Calculated properties

Compound & Space group & System & Theory & Remark & Result \\
\hline
monoclinic SnPtSe4 & C2/m, no. 12 & 2D sheet, 1 layer & optB88-vdW & - & hole eff. mass (directional harmonic avg.) 0.465 m_e \\
orthorhombic ordered GaTe0.5Se0.5 & Pnma, no. 62 & 2D sheet, 2 layers & TASK & - & hole eff. mass (directional harmonic avg.) 2.908 m_e \\
monoclinic Mg2Cd4S5Te & Cm, no. 8 & - & PBEsol & - & hole eff. mass (directional harmonic avg.) 0.441 m_e \\
SbNO & Cc & - & r2SCAN & - & hole eff. mass (directional harmonic avg.) 2.620 m_e; G_VRH 10.77 GPa; aggregate Young's modulus Y (VRH) 27.93 GPa; isotropic Poisson ratio (VRH) 0.296; isotropic aggregate VP 2.985 km s⁻¹; aggregate shear-wave velocity VS 1.606 km s⁻¹ \\
triclinic KNa2YBr3Cl3 & P1, no. 1 & - & vdW-DF-C09 & doubtful & hole eff. mass (directional harmonic avg.) 5.849 m_e \\
tetragonal Cu2ZnBr4 & I-42m, no. 121 & - & r2SCAN & - & hole eff. mass (directional harmonic avg.) 1.185 m_e \\
LiAgCuPS4 & Aem2 & - & r2SCAN & doubtful & hole eff. mass (directional harmonic avg.) 0.815 m_e \\
monoclinic ordered Sc0.75Ga0.25N & C2/c, no. 15 & - & r2SCAN & - & hole eff. mass (directional harmonic avg.) 0.502 m_e \\
monoclinic ordered Sn0.5Ge0.5Se0.25Te0.75 & Pm, no. 6 & - & r2SCAN+rVV10 & - & hole eff. mass (directional harmonic avg.) 0.357 m_e \\
monoclinic Mg6S5Se & C2/m, no. 12 & - & PBEsol & - & hole eff. mass (directional harmonic avg.) 0.464 m_e; G_VRH 52.61 GPa; aggregate Young's modulus Y (VRH) 128.1 GPa; isotropic Poisson ratio (VRH) 0.217; isotropic aggregate VP 6.986 km s⁻¹ \\
triclinic ordered Zn0.5Hg0.5GePAs & P1, no. 1 & - & v2-sregTM & - & hole eff. mass (directional harmonic avg.) 0.174 m_e \\
rhombohedral Lu3Te2SeH3 & R32, no. 155 & - & SCAN+rVV10 & - & hole eff. mass (directional harmonic avg.) 0.177 m_e; energy of mixing ΔE_mix (reference states: LuTeH and LuSeH, both in space group P-6m2) 24.69 meV/atom \\
trigonal GeBiTe3 & P-31m, no. 162 & - & r2SCAN+D3(BJ)-ATM & - & hole eff. mass (directional harmonic avg.) 0.457 m_e \\
monoclinic LiH2N & C2/c, no. 15 & 2D sheet, 1 layer & MVS & - & hole eff. mass (directional harmonic avg.) 1.155 m_e \\
orthorhombic ordered Sn0.5Ge0.5SSe & P222, no. 16 & - & rVV10 & - & hole eff. mass (directional harmonic avg.) 2.612 m_e; ω_max(Γ) of the simulation cell 379.1 cm-1; energy of mixing ΔE_mix (reference states: SnSSe and GeSSe, both in space group Pccm) 2.111 meV/atom \\
orthorhombic GaSBr & Pmn2_1, no. 31 & - & PBEsol+D3(BJ) & doubtful & hole eff. mass (directional harmonic avg.) 1.192 m_e \\
triclinic Lu5SbTeO12 & P1, no. 1 & - & SOGGA11 & - & hole eff. mass (directional harmonic avg.) 2.641 m_e \\
orthorhombic ordered In0.6Al0.4As0.6Sb0.4 & Imm2, no. 44 & - & r2SCAN+D3(BJ)-ATM & - & hole eff. mass (directional harmonic avg.) 0.133 m_e \\
trigonal LiRhSe2 & P-3m1, no. 164 & - & AM05 & - & hole eff. mass (directional harmonic avg.) 0.926 m_e \\
AgNbO3 & P21/c & - & PBEsol & doubtful & hole eff. mass (directional harmonic avg.) 1.832 m_e \\
Y16Sc3Al5O36 & P1 & - & r2SCAN & doubtful & hole eff. mass (directional harmonic avg.) 4.746 m_e \\
triclinic ordered In0.5Al0.5Se & P-1, no. 2 & - & PBEsol & - & hole eff. mass (directional harmonic avg.) 0.320 m_e; G_VRH 12.50 GPa; aggregate Young's modulus Y (VRH) 31.60 GPa; isotropic Poisson ratio (VRH) 0.264; isotropic aggregate VP 2.845 km s⁻¹ \\
Cd3HgS3Se & Cm & - & r2SCAN+D4 & - & hole eff. mass (directional harmonic avg.) 0.267 m_e \\
hexagonal FrPbCO3F & P-6m2, no. 187 & - & LDA & doubtful & hole eff. mass (directional harmonic avg.) 0.961 m_e \\
triclinic Cs2H2SSe & P-1, no. 2 & - & MS-B86bl & - & hole eff. mass (directional harmonic avg.) 1.626 m_e \\
monoclinic Ca4BiSb3O14 & C2/m, no. 12 & - & r2SCAN & - & hole eff. mass (directional harmonic avg.) 1.664 m_e; energy of mixing ΔE_mix (reference states: Ca2Bi2O7 and Ca2Sb2O7, both in space group Imma) 11.31 meV/atom \\
rhombohedral MgIn2SnO6 & R3, no. 146 & - & r2SCAN & doubtful & hole eff. mass (directional harmonic avg.) 1.818 m_e \\
Li2SeI6 & R-3 & - & PBEsol+D3(BJ) & doubtful & hole eff. mass (directional harmonic avg.) 0.735 m_e \\
monoclinic NaTaOCl4 & C2/m, no. 12 & 2D sheet, 2 layers & MVS & doubtful: the cells may differ in a second way, such as a distortion that only some of them made, so their differences needn't come from the stated change & hole eff. mass (directional harmonic avg.) 1.936 m_e \\
orthorhombic HfGe6C7 & Imm2, no. 44 & - & GFN1-xTB (tight binding) & - & hole eff. mass (directional harmonic avg.) 3.450 m_e \\
tetragonal SrB2C2 & I4/mcm, no. 140 & - & PBEsol & doubtful: the gap is so narrow that the bands may be inverted & hole eff. mass (directional harmonic avg.) 0.513 m_e \\
Sn3Ge5Se8 & Cm & - & TASK & - & hole eff. mass (directional harmonic avg.) 0.474 m_e \\